wurtzite InN [P63mc], La on In's site, with the pure elements as reservoirs by r2SCAN with HSE06 band edges (remark: an unsure finite-size correction; not checked against measurements) → defect formation energy E^f for a mid-gap Fermi level -2.29 eV, q minimizing the formation energy E_f(q) at E_F = E_g/2 above the VBM 0.00 e
GaN, substitutional W on the Ga site, each chemical potential set to the energy per atom of the pure element by rev-vdW-DF2 with HSE06 band edges (remark: not checked against measurements) → defect formation energy E^f for a mid-gap Fermi level 2.26 eV, q minimizing the formation energy E_f(q) at E_F = E_g/2 above the VBM 2 e
monoclinic ordered Sc0.125Al0.875N [Cm, #8], interstitial Mg atom, chemically ordered alloy, elemental reservoirs (Δμ_i = 0 for all species) by r2SCAN with HSE06 band edges (remark: a lower state may be missing; not checked against measurements) → defect formation energy E^f for a mid-gap Fermi level 2.75 eV, q minimizing the formation energy E_f(q) at E_F = E_g/2 above the VBM 2 e
monoclinic Al3YN4 [Cm, #8], substitutional Ni on the Al site, alloy with ordered site occupancy, 2a crystallographic site with 4 adjacent nitrogen atoms, 1.96 Å away on average, μ_i set to the energy per atom of each pure element by rev-vdW-DF2 with HSE06 band edges (remark: not checked against measurements) → defect formation energy E^f for a mid-gap Fermi level 4.79 eV, q minimizing the formation energy E_f(q) at E_F = E_g/2 above the VBM -1 e
cassiterite (SnO2), substitutional Ag on the Sn site, each chemical potential set to the energy per atom of the pure element by HSE06 (remark: not checked against measurements) → defect formation energy E^f for a mid-gap Fermi level 7.82 eV, q minimizing the formation energy E_f(q) at E_F = E_g/2 above the VBM -1 e, ΔE_f(q = +1) with the Fermi energy at the VBM 6.97 eV, ΔE_f(q = 0) with the Fermi energy at the VBM 7.85 eV, ΔE_f(q = -1) with the Fermi energy at the VBM 9.26 eV, ΔE_f(q = -2) with the Fermi energy at the VBM 12.05 eV
monoclinic As2Se3 [C2/m, #12], substitutional Ru on the As site, Wyckoff position 4i, 6-fold coordinated by Se at 2.68 Å on average, Δμ_i = 0 for all elements (elemental references) by r2SCAN+rVV10 with HSE06 band edges (remark: not checked against measurements) → defect formation energy E^f for a mid-gap Fermi level -0.38 eV, q minimizing the formation energy E_f(q) at E_F = E_g/2 above the VBM 0.00 e
2H-WS2 [P63/mmc], Ba on W's site, with the pure elements as reservoirs by HSE06 (remark: not converged with the cell's size; a hybrid suits this metal reservoir poorly; not checked against measurements) → defect formation energy E^f for a mid-gap Fermi level 5.78 eV, q minimizing the formation energy E_f(q) at E_F = E_g/2 above the VBM -1 e, ΔE_f(q = 0) with the Fermi energy at the VBM 6.24 eV, ΔE_f(q = -1) with the Fermi energy at the VBM 6.58 eV, ΔE_f(q = -2) with the Fermi energy at the VBM 7.75 eV
polar orthorhombic ZrO2, substitutional Sn on the Zr site, each chemical potential set to the energy per atom of the pure element by HSE06 (remark: a hybrid suits this metal reservoir poorly; not checked against measurements) → defect formation energy E^f for a mid-gap Fermi level 6.24 eV, q minimizing the formation energy E_f(q) at E_F = E_g/2 above the VBM 0.00 e, ΔE_f(q = 0) with the Fermi energy at the VBM 6.24 eV, ΔE_f(q = -2) with the Fermi energy at the VBM 14.90 eV